Q: What does MACE-MPA-0 (machine-learned potential) give for orthorhombic Sc2MnNi3 (#65) (+1.6% uniaxial strain parallel to [001])?
A: The strain energy is 0.957 meV/atom and the uniaxial stress (tension positive) is 1.325 GPa.

Q: What does vdW-DF give for trigonal NaLiZnO2 (#156) (-1.2% uniaxial strain parallel to [0001])?
A: The strain energy is 0.543 meV/atom and the uniaxial stress (tension positive) is -1.236 GPa.

Q: What does HSE06 give for MgCd3O4 (Pmmm) (+3% biaxial strain in the (001) plane, other dimensions held) (remark: doubtful: two programs disagree under PBEsol)?
A: The strain energy is 20.80 meV/atom.

Q: What does PET-OMAD-S (machine-learned potential) give for tetragonal ordered SnS0.2Se0.6Te0.2 (#107) (+1% uniaxial strain parallel to [001])?
A: The strain energy is 0.651 meV/atom and the uniaxial stress (tension positive) is 0.730 GPa.

Task: estimate the PET-MAD-S 1.6 (machine-learned potential) result for trigonal MgHfN2 (#156) ((11-20) in-plane biaxial strain of -1.5%, no out-of-plane cell relaxation).
Answer: strain energy 7.789 meV/atom and half-trace of the in-plane stress tensor (compression negative) -6.956 GPa

Task: estimate the GFN1-xTB (tight binding) result for orthorhombic Ga2AlPAs2 (#44) (-3% (010) biaxial strain).
Answer: strain energy 16.27 meV/atom and half-trace of the in-plane stress tensor (compression negative) -3.873 GPa

Q: What does PET-OMat-S (machine-learned potential) give for monoclinic Fe2Pt3Ni2 (#8) (-2% (010) biaxial strain)?
A: The strain energy is 13.07 meV/atom and the half-trace of the in-plane stress tensor (compression negative) is -5.854 GPa.

Q: What does PET-OMAD-S (machine-learned potential) give for orthorhombic Sc2Se3 (#70) (-1% (001) biaxial strain)?
A: The strain energy is 1.476 meV/atom and the half-trace of the in-plane stress tensor (compression negative) is -1.042 GPa.

Task: estimate the PBEsol result for monoclinic LiAs3O8 (#12) (+1.5% (001) biaxial strain).
Answer: strain energy 3.228 meV/atom and half-trace of the in-plane stress tensor (compression negative) 3.213 GPa

Q: What does PET-OMat-S (machine-learned potential) give for LiNbO3-type ZnGeO3 (-0.8% (11-20) biaxial strain)?
A: The strain energy is 1.251 meV/atom and the half-trace of the in-plane stress tensor (compression negative) is -2.615 GPa.

Q: What does MACE-MPA-0 (machine-learned potential) give for VSe (Cmcm) (-1.5% uniaxial strain along [010]) (remark: doubtful: it relaxed to a cell whose proportions differ from the given one's by over 8%)?
A: The strain energy is 0.167 meV/atom and the uniaxial stress (tension positive) is -0.219 GPa.

Task: estimate the HSE06 result for rhombohedral MnCo4Te6 (#148) (-2% (0001) biaxial strain) (remark: not the ground state; doubtful).
Answer: strain energy 4.711 meV/atom and half-trace of the in-plane stress tensor (compression negative) -1.274 GPa

Task: estimate the r2SCAN+D3(BJ) result for orthorhombic Sn (#63) (+3% (001) biaxial strain).
Answer: strain energy 17.63 meV/atom and half-trace of the in-plane stress tensor (compression negative) 2.363 GPa

Task: estimate the CHGNet 0.3.0 (machine-learned potential) result for orthorhombic Fe2PtNi5 (#65) (+1% (001) biaxial strain).
Answer: strain energy 0.625 meV/atom and half-trace of the in-plane stress tensor (compression negative) 0.851 GPa

Q: What does rVV10 give for orthorhombic ZrSPo (#62) (+1% uniaxial strain parallel to [100])?
A: The strain energy is 0.628 meV/atom and the uniaxial stress (tension positive) is 0.701 GPa.

Task: estimate the LDA result for hexagonal HfSSe (#186) (+1.5% uniaxial strain parallel to [1-100]).
Answer: strain energy 1.841 meV/atom and uniaxial stress (tension positive) 1.913 GPa

Q: What does r²SCAN give for rhombohedral BiAlO3 (#161) (+2.4% strain along [11-20], no Poisson relaxation)?
A: The strain energy is 5.620 meV/atom and the uniaxial stress (tension positive) is 7.097 GPa.

Q: What does r²SCAN give for monoclinic Zr2N2O (#12) (+3% (100) biaxial strain) (remark: doubtful)?
A: The strain energy is 20.82 meV/atom.

Q: What does MACE-MPA-0+D3(BJ) (machine-learned potential) give for trigonal SrRuTeO6 (#149) (-1.5% (0001) biaxial strain)?
A: The strain energy is 4.592 meV/atom and the half-trace of the in-plane stress tensor (compression negative) is -3.442 GPa.

Task: estimate the r2SCAN+D3(BJ) result for perfluoronaphthalene (C10F8) (+0.8% uniaxial strain parallel to [010]).
Answer: strain energy 0.008 meV/atom and uniaxial stress (tension positive) 0.074 GPa

Q: What does MACE-MPA-0 (machine-learned potential) give for Zr3W2 (I4/mmm) (+1.6% uniaxial strain along [001], other dimensions held)?
A: The strain energy is 2.281 meV/atom and the uniaxial stress (tension positive) is 2.276 GPa.

Q: What does PET-MAD-S 1.6 (machine-learned potential) give for Pd2Ge (P4/nmm) (-1.2% biaxial strain in the (001) plane)?
A: The strain energy is 3.312 meV/atom and the half-trace of the in-plane stress tensor (compression negative) is -2.916 GPa.

Task: estimate the Stillinger-Weber (force field) result for trigonal ordered ZnS0.5Se0.25Te0.25 (#156) (+2% strain along [0001], no Poisson relaxation).
Answer: strain energy 3.619 meV/atom and uniaxial stress (tension positive) 2.454 GPa

Task: estimate the MACE-MPA-0 (machine-learned potential) result for alpha-NiMoO4 (+1.6% (001) biaxial strain).
Answer: strain energy 3.156 meV/atom and half-trace of the in-plane stress tensor (compression negative) 2.394 GPa

Task: estimate the PBEsol+SOC result for trigonal UBi2O6 (#164) (+1% (0001) biaxial strain).
Answer: strain energy 2.072 meV/atom and half-trace of the in-plane stress tensor (compression negative) 2.364 GPa

Q: What does rev-vdW-DF2 give for hexagonal MgIn2S4 (#186) (+1% uniaxial strain parallel to [1-100])?
A: The strain energy is 0.368 meV/atom and the uniaxial stress (tension positive) is 0.518 GPa.

Task: estimate the LDA result for trigonal GeBi2Sb2Te7 (#164) (-0.75% uniaxial strain parallel to [11-20]).
Answer: strain energy 0.335 meV/atom and uniaxial stress (tension positive) -0.469 GPa

Task: estimate the MACE-MPA-0 (machine-learned potential) result for Cd6S2Se3Te (Cm) (+1.6% biaxial strain in the (001) plane).
Answer: strain energy 2.437 meV/atom and half-trace of the in-plane stress tensor (compression negative) 0.809 GPa

Task: estimate the PBEsol result for rhombohedral ordered Sn0.6Ge0.1Si0.3 (#160) (+3% (0001) biaxial strain).
Answer: strain energy 15.15 meV/atom and half-trace of the in-plane stress tensor (compression negative) 2.848 GPa

Task: estimate the PET-OMAD-S (machine-learned potential) result for dolomite CaMgC2O6 (R-3) (+1.6% uniaxial strain along [11-20], other dimensions held).
Answer: strain energy 1.675 meV/atom and uniaxial stress (tension positive) 3.067 GPa

Q: What does r²SCAN give for ZrTe (P-6m2) (+3% uniaxial strain along [1-100])?
A: The strain energy is 6.268 meV/atom and the uniaxial stress (tension positive) is 2.805 GPa.

Task: estimate the rigid-ion Morse (force field) result for tetragonal CaTiO3 (I4/mcm) (+2.4% uniaxial strain along [100]).
Answer: strain energy 4.734 meV/atom and uniaxial stress (tension positive) 5.544 GPa